Simulation summary

## t-ZrO<sub>2</sub> (001) slab in vacuum (P42/nmc, 6 cation layers), Miller indices referred to a 3.6 × 3.6 × 5.2 Å cell, 1 HCl adsorbed per 26 Å² surface cell on each side
PBEsol on r2SCAN+rVV10 geometries results
remark: not checked against measurements
bulk energy difference ΔE, parent phase minus monoclinic (P21/c) phase: 78.7 meV per cation